1. N vacancy with added H and F near the interface of Si3N4 on Si(001), in the silicon, 0.1 Å away from interface 1: r2SCAN meta-GGA (remark: one site in one model; not checked against measurements) passivation reaction energy (negative if exothermic) exchanging atoms with H2 molecules and F2 molecules (Fermi level at mid-gap of Si) -5.55 eV, passivation reaction energy (negative if exothermic) from HF (Fermi level at mid-gap of Si) -2.73 eV